When TaSn$_2$ (P6$_4$22, hexagonal) is calculated with r²SCAN, the E$_f$ is 0.13 eV per atom. When SrCaMgPBi (Cmc2$_1$, orthorhombic) is calculated with r²SCAN, the E$_f$ is -1.09 eV per atom. When Cu$_2$CoGeO$_5$ (C2/m, monoclinic) is calculated with optB88-vdW (remark: doubtful: it includes the strain energy of another functional's geometry), the E$_f$ is -1.02 eV per atom. When AgBi$_2$Se$_3$Cl (P2$_1$/m, monoclinic) is calculated with GGA-PBEsol, the E$_f$ is -0.44 eV per atom. When ordered In$_{0.625}$Ga$_{0.375}$Se (Pm, monoclinic) is calculated with r2SCAN+D4 (remark: doubtful: it includes the strain energy of another functional's geometry), the E$_f$ is -0.65 eV per atom. When a nanosheet of Nb$_2$MoS$_6$ is calculated with WC (remark: doubtful: it includes the strain energy of another functional's geometry), the E$_f$ is -1.05 eV per atom. We ran N12 on MnCoNi2 (I4/mmm) (remark: doubtful: it includes the strain energy of another functional's geometry) and found that its E$_f$ is 0.00 eV per atom. When Nb$_2$MoCo (Fm$\bar{3}$m, cubic) is calculated with SevenNet-l3i5 (machine-learned potential), the E$_f$ is -0.06 eV per atom. We ran HSE on BiInO$_3$ (Pnma, orthorhombic) and found that its E$_f$ is -1.37 eV per atom. When La$_2$SSe$_2$ (Cmcm, orthorhombic) is calculated with r²SCAN, the E$_f$ is -2.40 eV per atom. We ran GGA-PBEsol on Hf$_5$ZrAl$_2$C$_2$ (Amm2, orthorhombic) and found that its E$_f$ is -0.63 eV per atom. We ran r²SCAN on PtPdSi$_2$ (P2$_1$/m, monoclinic) and found that its E$_f$ is -0.62 eV per atom. When In8AlGaP6Sb4 (C2) is calculated with PET-MAD-S 1.6 (machine-learned potential), the E$_f$ is -0.29 eV per atom. We ran HSE on GdY3Sc4O12 (Pm) and found that its E$_f$ is -3.71 eV per atom. We ran MACE-MPA-0 (machine-learned potential) on Co$_2$PtCu$_4$ (P1, triclinic) and found that its E$_f$ is 0.04 eV per atom. When InGa$_4$AlP$_4$Sb$_2$ (Cm, monoclinic) is calculated with r²SCAN, the E$_f$ is -0.33 eV per atom.